Calculated properties

MACE-MPA-0 (machine-learned potential) gives orthorhombic GaPtNiCa2 in Imm2, #44 (remark: without LO-TO splitting) a highest zone-center phonon frequency of 192 cm⁻¹.

rVV10 gives monoclinic PbZr2GeS6Se2 in Cm, #8 ((100)-plane biaxial strain: +1%) (remark: without LO-TO splitting) a highest zone-center phonon frequency of 494 cm⁻¹.